rev-vdW-DF2 predicts that solid Al2(C2H6NO)2(Et)4 (C2H6NO has SMILES NCC[O-]) (molecular crystal, space group P21/c, 2 formula units per primitive cell) has an average Al–O bond length of 1.910 Å, an average Al–C bond length of 2.011 Å, an average Al–N bond length of 2.154 Å, a shortest intermolecular C···H distance of 2.47 Å, a nearest H–H distance between neighbouring molecules of 2.12 Å and a shortest intermolecular N···C distance of 3.42 Å.

rev-vdW-DF2 gives solid Al2(OSiMe3)2H4 (molecular crystal, space group C2/c, 2 formula units per primitive cell) an average Al–O bond length of 1.875 Å, a shortest intermolecular Si···H distance of 2.99 Å, a nearest H–H distance between neighbouring molecules of 2.28 Å, a shortest intermolecular O···H distance of 2.59 Å and a nearest Al–Al distance between neighbouring molecules of 2.76 Å.

rev-vdW-DF2 gives solid Al(C4H10NO)(tBu)2 (C4H10NO has SMILES CNCCC[O-]) (molecular crystal, space group Pbcn, 8 formula units per primitive cell, hypothetical packing copied from the Ga analogue) an average Al–O bond length of 1.789 Å, an average Al–C bond length of 2.023 Å, an average Al–N bond length of 2.046 Å, a shortest intermolecular O···H distance of 2.03 Å, a shortest intermolecular C···H distance of 2.57 Å and a nearest H–H distance between neighbouring molecules of 2.02 Å.